{"compound": "tetragonal Zn2AsI", "space_group": "I-42d", "system": "light: lamp, lifetime: 1, gap: HSE06, bands: semilocal, shift: -0.2", "method": "a photovoltaic cell's simulation (drift-diffusion from r²SCAN and HSE06, with an input set by hand)", "remark": "with an input set by hand", "power conversion efficiency under lamp illumination [%]": 30.2, "open-circuit photovoltage under lamp light [V]": 0.90, "Isc per watt of incident lamp light [mA/W]": 432, "FF (lamp illumination) [%]": 78}
{"compound": "orthorhombic NiSi2S5", "space_group": "Cmcm", "method": "r²SCAN+rVV10", "cell volume per atom [Å³ per atom]": 20}
{"compound": "cubic AlSi", "space_group": "F-43m", "method": "r²SCAN", "cell volume per atom [Å³ per atom]": 23}
{"compound": "orthorhombic KMnO4", "space_group": "Pnma", "method": "r²SCAN+rVV10", "elastic shear modulus [GPa]": 9, "Young's modulus E [GPa]": 24}
{"compound": "trigonal HgAs2", "space_group": "P-3m1", "method": "r²SCAN+rVV10", "net magnetic moment μ [Bohr magnetons per atom]": 0.0}
{"compound": "triclinic MgSO3·5H2O", "space_group": "P1", "method": "r²SCAN", "elastic shear modulus [GPa]": 17, "Young's modulus E [GPa]": 44}
{"compound": "orthorhombic Sc4B", "space_group": "Cmcm", "method": "r²SCAN", "cell volume per atom [Å³ per atom]": 21}
{"compound": "tetragonal Sc4MoN4", "space_group": "I4/mmm", "method": "r²SCAN", "cell volume per atom [Å³ per atom]": 12}
{"compound": "S", "space_group": "P4/n", "measured": "S (monoclinic, P21/c): formation enthalpy 0.3 kJ/mol, or 0.00311 eV/atom (298 K, relative to rhombic S)", "method": "rev-vdW-DF2", "ΔHf [eV/atom]": 0.0}
{"compound": "orthorhombic Ca4Nd4Cu3Al2O16", "space_group": "Cmcm", "method": "r²SCAN", "ΔHf [eV/atom]": -2.9}
{"compound": "tetragonal CaNiN2", "space_group": "P4/mmm", "method": "r²SCAN", "volumetric mass density [g cm⁻³]": 3.71}
{"compound": "(0 0 1) orthorhombic NO2 surface", "space_group": "Pnma", "method": "r²SCAN+rVV10", "remark": "perhaps lowered by a distortion", "surface formation energy [J/m2]": 0.2}